Computed values

Within HSE03, ordered Cd0.5Hg0.5ZnPBr0.75Cl0.25 (Fmm2) (remark: doubtful: it includes the strain energy of another functional's geometry) is found to have an E_mix (ref. CdHgZn2P2Br2 and CdHgZn2P2Cl2, both Pmm2) of 0.627 meV per atom.